{"compound": "Ru", "space_group": "Fm3̄m", "system": "(110) biaxial tension, equal in-plane strains, zero out-of-plane normal stress", "method": "GGA-PBEsol", "remark": "past the first instability in r2SCAN", "in-plane Cauchy stress (σ_1 + σ_2)/2 under 4% biaxial strain [GPa]": 24.2, "in-plane Cauchy stress (σ_1 + σ_2)/2 under 6% biaxial strain [GPa]": 32.7, "in-plane Cauchy stress (σ_1 + σ_2)/2 under 8% biaxial strain [GPa]": 39.1, "in-plane Cauchy stress (σ_1 + σ_2)/2 under 10% biaxial strain [GPa]": 43.5, "in-plane Cauchy stress (σ_1 + σ_2)/2 under 12% biaxial strain [GPa]": 46.2, "in-plane Cauchy stress (σ_1 + σ_2)/2 under 14% biaxial strain [GPa]": 47.5}
{"compound": "NbN", "space_group": "Fm-3m", "system": "in biaxial tension in (110), equal strains in the plane, free along its normal", "method": "r²SCAN", "remark": "in r2SCAN the structure is unstable, or nearly so, even before it's strained", "in-plane Cauchy stress (σ_1 + σ_2)/2 under 0.8% biaxial strain [GPa]": 3.78, "in-plane Cauchy stress (σ_1 + σ_2)/2 under 2% biaxial strain [GPa]": 9.51, "in-plane Cauchy stress (σ_1 + σ_2)/2 under 4% biaxial strain [GPa]": 17.8, "in-plane Cauchy stress (σ_1 + σ_2)/2 under 6% biaxial strain [GPa]": 23.7, "in-plane Cauchy stress (σ_1 + σ_2)/2 under 7% biaxial strain [GPa]": 25.8, "in-plane Cauchy stress (σ_1 + σ_2)/2 under 7.5% biaxial strain [GPa]": 26.2}